HSE06 gives Hf3TiN (Pm-3m) a cell volume per atom of 18 Å^3/atom.
r2SCAN gives Pt4NiAl4Co (Amm2) a cell volume per atom of 14 Å^3/atom.
SevenNet-0 (machine-learned potential) gives Hf₂CN₄ (P3̄m1, #164) a cell volume per atom of 12 Å^3/atom.
HSE06 predicts that ordered Cd₀.₄Hg₀.₄Zn₀.₂Se₀.₄S₀.₆ (Cm, #8) has a cell volume per atom of 26 Å^3/atom.